Computed values

Q: What does r2SCAN + SOC give for Pd5SnP [P4/mmm] (r2SCAN-relaxed structure)?
A: The mean Fermi velocity v_F is 6.05 ×10⁵ m/s.

Q: What does r2SCAN+rVV10 give for vacancy-compensated Gd-doped Hf0.5Zr0.5O2 in the antipolar Pbca structure, 6.25% Gd on cation sites, 1.56% V_O on O sites (zero pressure, one Hf15Zr15Gd2O63 SQS)?
A: The mean atomic charge of Gd from Bader analysis is 2.19 e, the mean atomic charge of Hf from Bader analysis is 2.73 e, the mean atomic charge of Zr from Bader analysis is 2.69 e and the mean atomic charge of O from Bader analysis is -1.36 e.

Task: estimate the ωB97M-V//PBE0-D3(BJ) result for the gas-phase reaction SnH3(hmds) → SnH3 + hmds (hmds: bis(trimethylsilyl)amido) (remark: not checked against measurements).
Answer: bond dissociation enthalpy at 298 K 335.3 kJ mol⁻¹, reaction free energy at 298 K and 1 bar 279 kJ mol⁻¹, reaction free energy at 500 K and 1 bar 240 kJ mol⁻¹ and reaction free energy at 700 K and 1 bar 203 kJ mol⁻¹

Task: estimate the PBE0-D3(BJ)//ωB97X-D3(BJ) result for the gas-phase dissociative electron attachment e⁻ + BiMe3 → BiMe2⁻ + CH3 (remark: not checked against measurements).
Answer: thermochemical threshold at 0 K 1.30 eV

Q: What does ωB97X-D3(BJ) give for gaseous RuCp⁺ (singlet, cation of: (cyclopentadienyl)ruthenium)?
A: The distance from central Ru to ligand C is 2.093 Å.

Q: What does r2SCAN+rVV10 give for the etch step HBr(g) → Br (on 3 Cu) + H (on 3 Cu) (HBr breaking its H-Br bond) on bare copper (111) facet (0.88 nm² supercell) (remark: not checked against measurements)?
A: The pre-reaction adsorption energy, negative for a bound state is -0.31 eV and the reaction energy referenced to the separated reactants is -1.99 eV.

Q: What does r²SCAN give for the nitrogen-on-oxygen substitutional defect in InGaZnO4 (amorphous, low density, 4.75 g/cm³) (charge -1, as a nitride ion, with N bonded to Ga at 1.83 Å, Zn at 1.88 Å, Zn at 2.00 Å, In at 2.38 Å) (remark: a learned potential made the glass)?
A: The highest harmonic LVM wavenumber of the defect in a rigid host is 760 1/cm and the Bader charge of that N is -1.55 e.

Q: What does PBE0-D3(BJ)/SMD//B3LYP-D4 give for the Si–N bond-breaking reaction between NH2O⁻ and a cluster mimicking silicon nitride (Si(NH2)3-NH2) under aqueous conditions (3 added explicit waters, c(etchant) = 1 mol/L, along the associative path) (remark: this method missed its lab check)?
A: The ΔG_PC relative to isolated reactants (T = 25 °C) is -10.4 kJ mol⁻¹.